Calculated properties

According to PET-OMat-S (machine-learned potential), NbTaC [P3m1] has a shear modulus (VRH average) of 100.7 GPa, a VRH-averaged elastic modulus E of 262.1 GPa, a second-order elastic constant C11 of 400.9 GPa, a second-order elastic constant C12 of 111.5 GPa, a second-order elastic constant C13 of 132.7 GPa and a second-order elastic constant C33 of 422.8 GPa.

According to PBE, Ti3S4(0001) surface [P6_3/m] (t_film = 5.0 Å) (remark: doubtful) has a work function Φ of 4.2 eV.

According to PBEsol, Pt substituting for Cu (8-fold site) in CoCu3Al2 [R-3m] (8.33% Pt) has a density of states within about 0.4 eV of the Fermi energy of 0.754 states/eV per atom, a spin polarisation in the vicinity of the Fermi level of -23.53 %, a total spin magnetic moment of the cell of 2.622 Bohr magnetons and a largest local magnetic moment (spin contribution) of 0.666 Bohr magnetons.

At the PBEsol+D3 level, Si_{Ga} (site 2 of 5) in AlGa5N6 [P3m1] (20% Si doping) (remark: doubtful) shows a total spin magnetic moment of the cell of 0.316 Bohr magnetons and a largest local magnetic moment (spin contribution) of 0.076 Bohr magnetons.